reconstructed adsorbate-free β-Si3N4(0001), one impact of a neutral 5 eV O atom, at normal incidence, aim 0.1 Å from the highest Si, passing 0.10 Å from Si 0.6 Å beneath the top and 1.66 Å from N at the top, slab at T = 0 K, depths relative to the highest host atom (positive below, negative above) by r²SCAN molecular dynamics (remark: the total energy wasn't well conserved; one trajectory, not a mean) => E_k(slab) after 54.3 fs 1.99 eV, E_k(slab) after 71.3 fs 3.15 eV, E_k(slab) after 102.8 fs 3.01 eV, E_k(slab) after 124.3 fs 2.64 eV, E_k(slab) after 186.3 fs 2.91 eV, E_k(slab) after 228.4 fs 2.65 eV
zirconium carbide (ZrC) (Fm-3m), W in an interstitial position by optB86b-vdW on r²SCAN geometries (remark: not checked against measurements) => heat of solution of W from bulk tungsten 8.85 eV
α-quartz SiO2, substitutional Ir impurity at the Si site, charge -2, spin 1/2, about C1 symmetry, nucleus: O with 1 Si at 1.58 Å and 1 Ir at 2.03 Å, 2.03 Å from the atom with the most spin by r²SCAN on HSE06 geometries (remark: the sign means little, as η is near 1) => e²qQ/h for ¹⁷O 3.50 MHz
amorphous In-Zn oxide (In:Zn = 1:5), O atom (bonded to 1 In and 3 Zn; 2.64 Å from the defect) at an O vacancy with one H 2.6 Å away (charge +1; as H on metal; the missing O was bonded to 1 In and 3 Zn; the metals nearest to the vacant site are Zn at 2.4 Å, Zn at 2.6 Å, Zn at 2.7 Å, In at 2.9 Å and Zn at 3.1 Å) by r²SCAN (remark: such values missed their lab check; a learned potential made the glass; includes a lasting rearrangement of the glass) => oxygen-17 quadrupolar coupling C_Q -2.07 MHz, electric-field-gradient (EFG) asymmetry η 0.31
GaN(0001), with three F for every four top Ga atoms, recoil ejection of Ga from the surface, kick along the outward normal to the Ga atom, which has 3 Ga-N and 2 Ga-F bonds to the surface and lies 1.78 Å below the highest atom, 1.05 nm² cell at 0 K, one trajectory after a recoil of 15.05 eV by r²SCAN molecular dynamics => outward z-displacement of Ga at time 71.83 fs 3.57 Å, outward z-displacement of Ga at time 82.99 fs 4.02 Å, outward z-displacement of Ga at time 97.5 fs 4.55 Å, outward z-displacement of Ga at time 113.29 fs 5.07 Å, outward z-displacement of Ga at time 126.86 fs 5.51 Å
molybdenum phosphide (MoP) (P-6m2), Ni diffusing by the vacancy mechanism, occupying the P lattice site, associated with a missing P atom by PBEsol on r²SCAN geometries (remark: not checked against measurements; an upper bound; activation energies built on it missed their lab check) => activation energy for migration within the (001) plane 1.82 eV, upper bound on the 3D migration barrier 3.72 eV, highest saddle-point energy for solute jumps, relative to the most stable solute–vacancy pair 0.89 eV
monoclinic HfO2 (P21/c), substitutional Pd impurity at the Hf site, charge +1, spin 1/2, about C1 symmetry, nucleus: Hf with 7 O at 2.03 to 2.33 Å, 2.33 Å from the atom with the most spin by PBEsol on HSE06 geometries (remark: hardly checked against measurements for such a metal; the isotropic part lacks core polarization) => isotropic component of the ¹⁷⁷Hf hyperfine tensor -9.82 MHz, dipolar ¹⁷⁷Hf hyperfine coupling constant T (A∥ = a_iso + 2T) -0.34 MHz
single Cu atom adsorbed on Fe(100) by transition-state theory on r²SCAN+rVV10 with RPBE's prefactor (remark: this method missed its lab check on barriers) => single-path hopping rate in the most favourable direction at 25 °C 29 s⁻¹, single-path hopping rate in the most favourable direction at 100 °C 4700 s⁻¹, single-path hopping rate in the most favourable direction at 250 °C 1.5e+06 s⁻¹, single-path hopping rate in the most favourable direction at 400 °C 3.8e+07 s⁻¹
the reaction HCOOH* → COOH* + H* on Ru(10-15) precovered with 8.9 O per nm², 1.35 nm² cell by RPBE//rev-vdW-DF2 (remark: the layer rearranges into a higher form than its reference, and a lower one may exist; the search may have missed a lower arrangement of the layer; the clean surface's value is doubtful) => ΔE_TS relative to the clean surface (gas-phase reference for both) 1.18 eV
Al (Fm-3m), Ti randomly substituted for Al, 12.0 for every 100 atomic sites of the perfect crystal by GGA-PBEsol => typical Ti–Ti nearest-neighbor distance 2.88 Å, typical d_NN(Ti→Al) 2.76 Å, typical Al–Al nearest-neighbor distance 2.79 Å
elementary step Al(CH3CH(CH2)CH3)2(CH2CHCH2)(ads) → Al(CH3CH(CH2)CH3)(CH2CHCH2)(ads) + CH3CH(CH2)CH3(ads) on the Al termination of Ni2Al3(10-11) by optB88-vdW//rev-vdW-DF2 (remark: this method puts whole depositions too far uphill) => reaction energy E_rxn, non-interacting separate adsorbates -0.52 eV
monoclinic HfO2, space group P21/c, with Ga on 9.38% and P on 9.38% of cation sites, zero stress, one Hf26Ga3P3O64 special quasirandom structure (SQS) by r²SCAN+rVV10 => mean Ga bond length 1.971 Å, mean P bond length 1.551 Å